First-principles data

r²SCAN+rVV10 run on bare Co(0001) slab, Ta atom (in Cl4Ta; bonded to 4 Cl, and to 2 Co of the surface) of the adsorbed product of the step TaCl5 → TaCl4* + Cl*, adsorbate coverage of 1.19 per nm² (remark: the product may have lower forms) finished: length of the shortest tantalum–chlorine bond = 2.38 Å, length of the longest tantalum–chlorine bond = 2.45 Å, d_min(Ta_ads–Co_surf) = 2.21 Å, largest Ta(adsorbate)–Co(surface) bond distance = 3.08 Å, height h above the top non-H atom of the adsorbate-free slab = 2.0 Å